ScCrCo2Sb2 (space group Pmn21) by DFT (r2SCAN) -> DOS at the Fermi level 0.48 per eV per atom
PaInKCl<sub>6</sub> (space group #163) by r2SCAN+rVV10 shifted to the HSE06 gap -> static refractive index n(0) 1.71, ε<sub>inf</sub> 2.91, 589 nm refractive index 1.74, long-wavelength birefringence 0.027, birefringence (λ = 589 nm) 0.028, V<sub>d</sub> 34
ordered LiMg<sub>0.5</sub>Zn<sub>0.5</sub>PdGa (space group #115) by DFT (r2SCAN) -> interband contribution to ε<sub>2</sub> at 0.5 eV 50, interband contribution to ε<sub>2</sub> at 0.75 eV 26, interband contribution to ε<sub>2</sub> at 1 eV 15, interband contribution to ε<sub>2</sub> at 1.25 eV 7.1, interband contribution to ε<sub>2</sub> at 1.5 eV 4.3, interband contribution to ε<sub>2</sub> at 2 eV 3.1
Cs3US4 (space group Cmmm) by r2SCAN+rVV10 -> minimum uranium–sulfur bond distance d<sub>min</sub> 2.50 angstrom, minimum cesium–sulfur bond distance d<sub>min</sub> 3.32 angstrom
TaRuBaO<sub>6</sub> (space group #149) by DFT (r2SCAN) -> hole effective mass in the ab plane 6.8 mₑ, hole effective mass along c 18 mₑ
BiCu<sub>3</sub> (space group #221) by DFT (r2SCAN) -> interband contribution to ε<sub>2</sub> at 3 eV 14, interband contribution to ε<sub>2</sub> at 5 eV 6.3
Si(NH3)2F4·2NH3 (space group Cmce) by r2SCAN+rVV10 -> electric field gradient (EFG) V<sub>zz</sub> at silicon nuclei -1.43 ×10²¹ V/m², asymmetry parameter of the electric field gradient at Si 0.01, electric field gradient (EFG) V<sub>zz</sub> at fluorine nuclei 11.5 ×10²¹ V/m², asymmetry parameter of the electric field gradient at F 0.11
Fe<sub>2</sub>Cu<sub>2</sub>Ge<sub>4</sub>O<sub>13</sub> (space group #11) by r2SCAN+U -> m*<sub>h</sub>,a 9.5 mₑ, hole effective mass along the b axis 13 mₑ
Ga<sub>5</sub>CrZr (space group #123) by DFT (r2SCAN) -> average volume per atom 16.9 Å³ per atom
AgPd (space group #141) by DFT (r2SCAN) -> bare plasma frequency ω<sub>pl</sub> 4.79 eV, rms band velocity at the Fermi level 7.31 ×10⁵ m/s, ρ<sub>0</sub> × λ 17.5 ×10⁻¹⁶ Ω m², smallest intraband plasma frequency 4.62 eV, max. plasma freq. 4.87 eV, ρλ product along the best axis 17.4 ×10⁻¹⁶ Ω m²
Zr<sub>2</sub>CuNaF<sub>11</sub> (space group #2) by r2SCAN+U -> copper 3d occupation number per atom 9.1, centroid of the occupied Cu 3d PDOS (E<sub>VBM</sub> = 0) -2.47 eV, zirconium 4d occupation number per atom 1.5, centroid of the occupied Zr 4d PDOS (E<sub>VBM</sub> = 0) -3.74 eV, fluorine 2p occupation number per atom 5.6, centroid of the occupied F 2p PDOS (E<sub>VBM</sub> = 0) -2.62 eV
WMgGdNaO<sub>6</sub> (space group #4) by hybrid DFT (HSE06) -> calculated bandgap 4.99 eV